PBEsol gives AgBiS₂ in R3̄m, No. 166 a C13 of 61.22 GPa, a C33 of 87.58 GPa, a C44 of 17.38 GPa, a Hill-averaged Poisson ratio of 0.375, a speed of sound (longitudinal, polycrystalline) of 3.734 km s⁻¹ and a S-wave velocity of the polycrystalline material of 1.670 km s⁻¹. Experimentally, AgBiS2 (cation-disordered rock salt cubic, Fm-3m) has a longitudinal speed of sound of 3047 m/s and a transverse speed of sound of 1476 m/s.
PBEsol gives NiAg₃ in P6̄m2, No. 187 a C13 of 84.73 GPa, a C33 of 221.3 GPa, a C44 of 32.09 GPa, an unscreened plasma energy averaged over polarisation directions of 5.975 eV, an in-plane Drude plasma frequency of 6.241 eV and a c-axis unscreened plasma energy of 5.404 eV.
LDA gives NiCuAl₂ in P4/mmm, No. 123 a C13 of 143.6 GPa, a C33 of 197.6 GPa, a C44 of 122.7 GPa, a Hill-averaged Poisson ratio of 0.307, a speed of sound (longitudinal, polycrystalline) of 6.526 km s⁻¹ and a S-wave velocity of the polycrystalline material of 3.443 km s⁻¹.
PBEsol gives WCo₂Al in P4/mmm, No. 123 a C13 of 172.2 GPa, a C33 of 365.6 GPa, a C44 of 184.3 GPa, an unscreened plasma energy averaged over polarisation directions of 4.731 eV, an in-plane Drude plasma frequency of 4.835 eV and a c-axis unscreened plasma energy of 4.516 eV.